Calculated properties

When a sheet of ScTeCl (+3.6% uniaxial strain in its plane, at right angles to a shortest lattice vector, other dimensions held) is calculated with r²SCAN, the electron affinity is 4.87 eV.
We ran LDA on a sheet of Bi2Se2Te and found that its electron affinity is 5.00 eV.
We ran PBEsol on a two-dimensional structure of Mo2W2S5Se3 (+3.6% uniaxial strain in its plane, at right angles to a shortest lattice vector) (remark: doubtful) and found that its electron affinity is 3.80 eV.
When a two-dimensional structure of ordered W0.5Mo0.5O3 is calculated with PBE (remark: doubtful), the electron affinity is 6.85 eV.